Within r2SCAN with semicore states, a Zn atom (bonded to 4 O at 1.84 to 2.03 Å) in reduced-density amorphous InGaZnO4 (ρ = 5.53 g cm⁻³) (defect-free, melt-quenched sample 7) (remark: such values missed their lab check; a learned potential made the glass) is found to have a quadrupole coupling C_Q of ⁶⁷Zn of -30.5 MHz.